{"formula": "K2NaAlF6", "sg": "Fm-3m", "case": "+1.5% biaxial strain in the (111) plane", "xc": "PBE+D3", "elastic strain energy [meV per atom]": 1.827, "mean in-plane stress σ∥ (positive = tensile) [GPa]": 1.316}
{"formula": "ruthenium nickel silicide RuNiSi2", "sg": "P21, No. 4", "case": "under uniaxial strain of -2% in the [010] direction", "xc": "MACE-MPA-0 (machine-learned potential)", "elastic strain energy [meV per atom]": 3.388, "longitudinal stress in uniaxial tension (+) or compression (−) [GPa]": -4.529}
{"formula": "Ga3AlAs4", "sg": "R3m", "case": "+4.5% uniaxial strain along [1-100], other dimensions held", "xc": "PBEsol", "elastic strain energy [meV per atom]": 17.58, "longitudinal stress in uniaxial tension (+) or compression (−) [GPa]": 5.428}
{"formula": "Pt4S3Se3Te2", "sg": "Pm, No. 6", "case": "under uniaxial strain of +1.6% in the [010] direction", "xc": "PET-OMat-S (machine-learned potential)", "remark": "doubtful: it relaxed to a cell whose proportions differ from the given one's by over 8%", "elastic strain energy [meV per atom]": 2.072, "longitudinal stress in uniaxial tension (+) or compression (−) [GPa]": 1.771}